Simulation summary

According to rev-vdW-DF2, Al(CH3)2_ad on the CoAl(110) facet terminated by both Al and Co and already bearing CH2CHCH2 at a surface density of 3.3 nm⁻² (0.91 nm² surface supercell) has a minimum adsorbate–surface Al–Co distance of 2.37 Å, a nearest-neighbour distance from adsorbate Al to surface Al of 3.06 Å, an internal Al-C bond length of the adsorbate of 2.00 Å and a largest C-H bond length inside the adsorbate of 1.11 Å.